Computed values

Zn substituting for Cu at the Σ5 (310)[001] symmetric tilt grain boundary in θ-CuAl2, 1.1 solute atoms per nm² by PBEsol (remark: not checked against measurements; may include another fault beside the boundary; the solute's site lies off the boundary plane) => E_seg at the most stable site vs. the same site type in bulk CuAl2 (negative if bound) 0.00 eV